Simulation summary

With vdW-DF-C09, we obtain for Ba2ZrPbO6 in P4/mmm, no. 123 (-0.5% biaxial strain in the (110) plane) a volume of 15.2 Å³ per atom.
With GGA-PBEsol, we obtain for YSc2InN4 in R-3m (+2% biaxial strain in the (10-10) plane, other dimensions held) a calculated smallest direct gap of 1.448 eV.
Calculations on InAlPSb in P3m1, no. 156 (-0.8% biaxial strain in the (10-10) plane) with r²SCAN yield a density of states within about 0.2 eV of the Fermi level of 0.021 states/eV per atom, an energy relative to the unstrained cell of 1.316 meV/atom and a mean in-plane stress, positive in tension of -0.982 GPa.
In the lab, PbS (Fm-3m) shows a smallest direct gap of 0.41 eV (rocksalt, 300 K). Calculations on galena (PbS) with GGA-PBE yield a calculated smallest direct gap of 0.497 eV.
With GGA-PBE, we obtain for MgAgCd2 in Fm-3m a density of 7.343 g/cm³, a mean distance to the nearest neighbour of 2.971 Å, a lattice constant a of 6.861 Å and a mean distance from the Mg site to its 8 nearest neighbours of 2.971 Å.
With GGA-PBE, we obtain for Co2PtPd in Pmmm (spins alternating (110) planes) a net moment of 0.00 μB per atom.
With GGA-PBEsol, we obtain for Sn3SiGe4 in P3m1, no. 156 (remark: doubtful: it includes the strain energy of another functional's geometry) an energy of formation of 0.12 eV per atom.
With PET-MAD-S 1.6 (machine-learned potential), we obtain for Ag6STeI2 in C2 an energy of formation of -0.20 eV per atom.